| Formula | System | Method | Remark | Electronic density of states D(E_F) in cation layer 1 [per eV per cation] | Electronic density of states D(E_F) in cation layer 2 [per eV per cation] | Electronic density of states D(E_F) in cation layer 3 [per eV per cation] | Electronic density of states D(E_F) in cation layer 4 [per eV per cation] | Electronic density of states D(E_F) in cation layer 5 [per eV per cation] | Electronic density of states D(E_F) in cation layer 6 [per eV per cation] |
|---|---|---|---|---|---|---|---|---|---|
| a shorted capacitor of wurtzite Al0.67Sc0.33N (0001) between Ti-ended TiN(111) electrodes | 8 cation planes thick, ordered alloy with zigzag chains of the rarer cation, rock-salt TiN strained to fit the film, abrupt single-domain model, with 1 N added for each outermost cation at its top interface, polarized away from the top interface, planes counted from the interface that the polarization points away from | r²SCAN+rVV10 | not checked against measurements; the electrode is strained by up to 5.6%; an electrode reconstructed | 0.0049 | 0.00062 | 7.8e-05 | 6.4e-05 | 0.00033 | 0.0015 |